Calculated properties

According to DFT-r2SCAN, rhombohedral zinc hexafluorotitanate (R-3) (remark: without LO-TO splitting) has a highest-frequency Γ mode without LO–TO splitting of 656 cm^-1.
At the r²SCAN+rVV10 level, cubic Cs2Po (Fm-3m) (remark: without LO-TO splitting) shows a highest-frequency Γ mode without LO–TO splitting of 64 cm^-1.
According to r²SCAN+rVV10, monoclinic Ho(C2O4)F·4H2O (C2/c) (remark: has imaginary modes; without LO-TO splitting) has a highest-frequency Γ mode without LO–TO splitting of 3662 cm^-1.
At the DFT-r2SCAN level, thiospinel Ni2CoS4 (remark: without LO-TO splitting) shows a highest-frequency Γ mode without LO–TO splitting of 378 cm^-1.